Simulation summary

DFT (r2SCAN) gives ZnMnTeO6 (P-31c) a bulk elastic modulus of 152 GPa.
DFT (r2SCAN) gives HfMo2Al4 (I4/mmm) a bulk elastic modulus of 161 GPa.
DFT-PBEsol predicts that orthorhombic cobalt monophosphide has a bulk elastic modulus of 221 GPa.
r2SCAN+rVV10 predicts that CuHg2GaTe4 (I-42m) has a bulk elastic modulus of 49 GPa.
DFT (r2SCAN) gives Pd3CuAl (Cmmm) a bulk elastic modulus of 177 GPa.
r2SCAN+rVV10 gives TeSe (P3121) a bulk elastic modulus of 22 GPa.
r2SCAN+rVV10 predicts that Na2MgAlF7 weberite has a bulk elastic modulus of 74 GPa.
r2SCAN+rVV10 predicts that TlSe-type InGaTe2 has a bulk elastic modulus of 25 GPa.
DFT (r2SCAN) gives Sc4Co3Pt (Pmmm) a bulk elastic modulus of 113 GPa.
DFT (r2SCAN) gives LiGdCu4 (F-43m) a bulk elastic modulus of 93 GPa.
DFT (r2SCAN) gives CuAsO4 (C2/c) a bulk elastic modulus of 34 GPa.
DFT (r2SCAN) predicts that Ni3In7 (Im-3m) has a bulk elastic modulus of 88 GPa.
DFT (r2SCAN) predicts that HgGaAlS4 (I-4) has a bulk elastic modulus of 43 GPa.
DFT (r2SCAN) gives LiZrSb (P4/nmm) a bulk elastic modulus of 39 GPa.
DFT (r2SCAN) gives Hf4C3O (Cmmm) a bulk elastic modulus of 242 GPa.
DFT (LDA) gives Zr2GaC (P63/mmc) a bulk elastic modulus of 145 GPa.